1. pristine W(110) compared to a-SiO2 with a surface OH density of 4.1 per nm², initial uptake of (cyclopentadienyl)tris(dimethylamido)hafnium with no inhibitor, precursor partial pressure 10 Pa: transition-state theory on r2SCAN+rVV10 (no better than guessing on published processes) (remark: this method missed its lab check on sticking probabilities; first steps on ideal surfaces, not a film's selectivity; one patch of a glass that a learned potential made; the slab has a lower form; this approach missed its lab check on selectivity; uptake on W(110) may be too high) log10 of the uptake rate on W(110) over that on SiO2 (150 °C) 0.0, log10 of the uptake rate on W(110) over that on SiO2 (250 °C) 0.0, log10 of the uptake rate on W(110) over that on SiO2 (350 °C) 0.0